- I4/mcm BaTe2(112) on P4mm BaTiO3(110): r2SCAN+rVV10 with HSE06 band edges valence-band offset (BaTe2 minus BaTiO3) 2.89 eV, conduction-band offset (BaTe2 minus BaTiO3) 0.684 eV